DFT results

| Compound | Space group | Functional | Result |
|---|---|---|---|
| SbTe2 | P-3m1 | r2SCAN+rVV10 | field gradient Vzz (Sb) 4.79 ×10²¹ V/m²; field gradient's asymmetry (Sb) 0.00; quadrupole coupling size (Sb) 62.8 MHz; highest NQR line (Sb) 18.9 MHz; field gradient Vzz (Te) 9.34 ×10²¹ V/m²; field gradient's asymmetry (Te) 0.00 |
| Ca2MnNi4Ge3 | P-4m2 | DFT-r2SCAN | field gradient Vzz (Ca) 0.76 ×10²¹ V/m²; field gradient's asymmetry (Ca) 0.46; quadrupole coupling size (Ca) 0.748 MHz; highest NQR line (Ca) 0.157 MHz; field gradient Vzz (Mn) 2.84 ×10²¹ V/m²; field gradient's asymmetry (Mn) 0.00 |
| Pt2TiSn | Cmcm | DFT-r2SCAN | field gradient Vzz (Ti) 3.56 ×10²¹ V/m²; field gradient's asymmetry (Ti) 0.71; quadrupole coupling size (Ti) 21.3 MHz; highest NQR line (Ti) 4.31 MHz; field gradient Vzz (Sn) 12.7 ×10²¹ V/m²; field gradient's asymmetry (Sn) 0.93 |
| MnGeO | Pmn21 | DFT-r2SCAN | field gradient Vzz (Mn) -1.24 ×10²¹ V/m²; field gradient's asymmetry (Mn) 0.51; quadrupole coupling size (Mn) 9.88 MHz; highest NQR line (Mn) 2.83 MHz; field gradient Vzz (Ge) -15.6 ×10²¹ V/m²; field gradient's asymmetry (Ge) 0.37 |
| BaAuScTe3 | Pnma | r2SCAN+rVV10 | field gradient Vzz (Ba) 3.90 ×10²¹ V/m²; field gradient's asymmetry (Ba) 0.04; quadrupole coupling size (Ba) 22.3 MHz; highest NQR line (Ba) 11.1 MHz; field gradient Vzz (Sc) -1.61 ×10²¹ V/m²; field gradient's asymmetry (Sc) 0.29 |
| YHfSn | P4/nmm | DFT-r2SCAN | field gradient Vzz (Sn) 0.58 ×10²¹ V/m²; field gradient's asymmetry (Sn) 0.00 |
| CaTi(PO4)2 | C2/c | DFT-r2SCAN | field gradient Vzz (Ca) -1.86 ×10²¹ V/m²; field gradient's asymmetry (Ca) 0.59; quadrupole coupling size (Ca) 1.84 MHz; highest NQR line (Ca) 0.379 MHz; field gradient Vzz (Ti) -6.27 ×10²¹ V/m²; field gradient's asymmetry (Ti) 0.10 |
| Fr2K(CO3)2 | C2/m | DFT-r2SCAN | field gradient Vzz (C) 2.98 ×10²¹ V/m²; field gradient's asymmetry (C) 0.00 |
| Sr2AgIn3Al4 | P-4m2 | DFT-r2SCAN | field gradient Vzz (Sr) -1.68 ×10²¹ V/m²; field gradient's asymmetry (Sr) 0.97; quadrupole coupling size (Sr) 12.4 MHz; highest NQR line (Sr) 1.89 MHz; field gradient Vzz (Ag) -5.46 ×10²¹ V/m²; field gradient's asymmetry (Ag) 0.00 |
| RbAu4In2 | I4/mcm | DFT-r2SCAN | field gradient Vzz (Rb) 9.07 ×10²¹ V/m²; field gradient's asymmetry (Rb) 0.00; quadrupole coupling size (Rb) 29.3 MHz; highest NQR line (Rb) 14.6 MHz; field gradient Vzz (In) -14.1 ×10²¹ V/m²; field gradient's asymmetry (In) 0.42 |
| YPd2Zn2 | I4/mmm | DFT-r2SCAN | field gradient Vzz (Zn) -1.39 ×10²¹ V/m²; field gradient's asymmetry (Zn) 0.00; quadrupole coupling size (Zn) 4.11 MHz; highest NQR line (Zn) 1.23 MHz |
| CaZnF5 | C2/c | DFT-r2SCAN | field gradient Vzz (Ca) -0.61 ×10²¹ V/m²; field gradient's asymmetry (Ca) 0.84; quadrupole coupling size (Ca) 0.603 MHz; highest NQR line (Ca) 0.119 MHz; field gradient Vzz (Zn) 5.32 ×10²¹ V/m²; field gradient's asymmetry (Zn) 0.64 |
| double perovskite Dy2NiMnO6 | - | r2SCAN+U | field gradient Vzz (Ni) -1.64 ×10²¹ V/m²; field gradient's asymmetry (Ni) 0.61; quadrupole coupling size (Ni) 6.44 MHz; highest NQR line (Ni) 3.42 MHz; field gradient Vzz (Mn) 1.32 ×10²¹ V/m²; field gradient's asymmetry (Mn) 0.47 |
| TiCr3Ga2C2 | P3m1 | DFT-r2SCAN | field gradient Vzz (Ti) 2.15 ×10²¹ V/m²; field gradient's asymmetry (Ti) 0.00; quadrupole coupling size (Ti) 12.9 MHz; highest NQR line (Ti) 2.76 MHz |
| CuFe2(AsO4)2(OH)2 | P-1 | r2SCAN+U | field gradient Vzz (Cu) -16.0 ×10²¹ V/m²; field gradient's asymmetry (Cu) 0.10; quadrupole coupling size (Cu) 85.2 MHz; highest NQR line (Cu) 42.7 MHz; field gradient Vzz (Fe) -1.41 ×10²¹ V/m²; field gradient's asymmetry (Fe) 0.98 |
| K3Cu2O4 | Cmcm | DFT-r2SCAN | field gradient Vzz (O) 8.75 ×10²¹ V/m²; field gradient's asymmetry (O) 0.82; quadrupole coupling size (O) 5.42 MHz; highest NQR line (O) 1.48 MHz |
| K2BaPbF6 | P21/c | DFT-r2SCAN | field gradient Vzz (K) -1.98 ×10²¹ V/m²; field gradient's asymmetry (K) 0.97; quadrupole coupling size (K) 2.88 MHz; highest NQR line (K) 1.65 MHz; field gradient Vzz (Ba) 5.99 ×10²¹ V/m²; field gradient's asymmetry (Ba) 0.14 |
| Ca5SnBr12 | C2/m | r2SCAN+rVV10 | field gradient Vzz (Sn) 2.27 ×10²¹ V/m²; field gradient's asymmetry (Sn) 0.00 |
| Mg13Ag2 | P-1 | DFT-r2SCAN | field gradient Vzz (Ag) 1.10 ×10²¹ V/m²; field gradient's asymmetry (Ag) 0.43 |
| Ca2H2(CN2) | P-3m1 | DFT-r2SCAN | field gradient Vzz (N) 1.46 ×10²¹ V/m²; field gradient's asymmetry (N) 0.00; quadrupole coupling size (N) 0.721 MHz; highest NQR line (N) 0.540 MHz; field gradient Vzz (H) 0.007 ×10²¹ V/m²; field gradient's asymmetry (H) 0.00 |
| Li2CoCr2O6 | C2/m | r2SCAN+U | field gradient Vzz (Li) 0.05 ×10²¹ V/m²; field gradient's asymmetry (Li) 0.96; quadrupole coupling size (Li) 0.045 MHz; highest NQR line (Li) 0.026 MHz; field gradient Vzz (Co) -1.59 ×10²¹ V/m²; field gradient's asymmetry (Co) 0.70 |
| CaP4O11 | Cmce | DFT-r2SCAN | field gradient Vzz (Ca) -1.60 ×10²¹ V/m²; field gradient's asymmetry (Ca) 0.16; quadrupole coupling size (Ca) 1.58 MHz; highest NQR line (Ca) 0.337 MHz |
| C7H6AgN5 | P21/c | r2SCAN+rVV10 | field gradient Vzz (Ag) -22.4 ×10²¹ V/m²; field gradient's asymmetry (Ag) 0.74 |
| ZnSb4(NH3)6S7 | P-1 | r2SCAN+rVV10 | field gradient Vzz (Zn) 0.71 ×10²¹ V/m²; field gradient's asymmetry (Zn) 0.70; quadrupole coupling size (Zn) 2.10 MHz; highest NQR line (Zn) 0.585 MHz |
| Rb2InTiBr6 | P21/c | r2SCAN+U+rVV10 | field gradient Vzz (Rb) -1.64 ×10²¹ V/m²; field gradient's asymmetry (Rb) 0.03; quadrupole coupling size (Rb) 5.30 MHz; highest NQR line (Rb) 2.65 MHz; field gradient Vzz (In) 0.86 ×10²¹ V/m²; field gradient's asymmetry (In) 0.18 |
| C6H14Cl2CuN6O4 | P21/c | r2SCAN+rVV10 | field gradient Vzz (Cu) -6.25 ×10²¹ V/m²; field gradient's asymmetry (Cu) 0.27; quadrupole coupling size (Cu) 33.2 MHz; highest NQR line (Cu) 16.8 MHz; field gradient Vzz (Cl) 10.9 ×10²¹ V/m²; field gradient's asymmetry (Cl) 0.32 |
| La6RuPt2 | P21/c | DFT-r2SCAN | field gradient Vzz (Ru) 2.44 ×10²¹ V/m²; field gradient's asymmetry (Ru) 0.78; quadrupole coupling size (Ru) 27.2 MHz; highest NQR line (Ru) 7.45 MHz |
| YPd8Cu4 | I4/mmm | DFT-r2SCAN | field gradient Vzz (Y) -0.94 ×10²¹ V/m²; field gradient's asymmetry (Y) 0.00; field gradient Vzz (Cu) 1.85 ×10²¹ V/m²; field gradient's asymmetry (Cu) 0.18; quadrupole coupling size (Cu) 9.85 MHz; highest NQR line (Cu) 4.95 MHz |
| C5H8NO3PS | P21/c | r2SCAN+rVV10 | field gradient Vzz (P) -3.55 ×10²¹ V/m²; field gradient's asymmetry (P) 0.59; field gradient Vzz (N) 2.06 ×10²¹ V/m²; field gradient's asymmetry (N) 0.98; quadrupole coupling size (N) 1.02 MHz; highest NQR line (N) 1.01 MHz |
| Mn2NiZn | P4mm | DFT-r2SCAN | field gradient Vzz (Ni) -1.30 ×10²¹ V/m²; field gradient's asymmetry (Ni) 0.00; quadrupole coupling size (Ni) 5.09 MHz; highest NQR line (Ni) 2.54 MHz; field gradient Vzz (Zn) -1.75 ×10²¹ V/m²; field gradient's asymmetry (Zn) 0.00 |
| Tl2CuHgCl6 | C2/m | r2SCAN+U+rVV10 | field gradient Vzz (Tl) -2.21 ×10²¹ V/m²; field gradient's asymmetry (Tl) 0.09; field gradient Vzz (Cu) -11.4 ×10²¹ V/m²; field gradient's asymmetry (Cu) 0.02; quadrupole coupling size (Cu) 60.8 MHz; highest NQR line (Cu) 30.4 MHz |
| InSn4S5 | I4/m | DFT-r2SCAN | field gradient Vzz (In) 1.96 ×10²¹ V/m²; field gradient's asymmetry (In) 0.00; quadrupole coupling size (In) 36.7 MHz; highest NQR line (In) 6.11 MHz; field gradient Vzz (Sn) -2.15 ×10²¹ V/m²; field gradient's asymmetry (Sn) 0.85 |